rev-vdW-DF2 on r2SCAN+rVV10 geometries predicts that one N2 molecule in a-SiOₓ (x = 1.75, Si40O70 model) (remark: not checked against measurements; the glass is a bond-switching model) has a median percolation barrier for permeation through 5 glass cells, each measured from the free gas of 1.07 eV and a median diffusion activation energy ED (5 cells, maximum along the most favourable pathway through the glass, measured from the most stable site) of 1.39 eV.

r2SCAN gives the Ag_{Sn} defect in cassiterite (tin(IV) oxide) (total spin moment of 2 μB in the -1 charge state and 1 μB in the -2 charge state) (remark: one charge would lose its carrier to a band; such energies were too low in their lab check) a vertical excitation energy from the defect level to the CBM, initial charge state -2 of 0.31 eV and a vertical luminescence energy for valence-band hole capture, initial defect charge -2 of 1.47 eV.